Calculated properties

1. Cd$_2$Sn$_2$AsP$_3$ (space group C2, no. 5): r2SCAN+D3(BJ) (remark: doubtful: it includes the strain energy of another functional's geometry) energy of mixing from CdSnP2 and CdSnAs2 in the I-42d structure 2.159 meV/atom